With HSE06, we obtain for a (0001) film of Te (about 14 Å thick, with Se for the outermost Te) a computed band gap of 0.0 eV.
Experiment gives bulk ZnSe (F-43m) a band gap of 2.58 eV (298 K, direct). With GLLB-SC, we obtain for a (110)-oriented surface of zinc selenide (ZnSe) (10.1 Å film) a computed band gap of 3.0 eV.
Calculations on a sheet of Pt3Te2 in I4/mmm (1 layer) with rev-vdW-DF2 yield a computed band gap of 0.0 eV.
With HSE06@PBE, we obtain for GaAlN2 in P3m1, trigonal a computed band gap of 4.0 eV.
With PBEsol, we obtain for Ta5NbC3N3 in Amm2, orthorhombic a computed band gap of 0.0 eV.
With PBEsol, we obtain for Al4N3F3 in C2 a computed band gap of 2.8 eV.
With HSE06, we obtain for a two-dimensional structure of BiSbSe3 a computed band gap of 1.1 eV.
When SnO2 (P42/mnm) is measured, the band gap is 3.6 eV (bulk). Calculations on rutile tin dioxide with HSE06@PBE yield a computed band gap of 2.7 eV.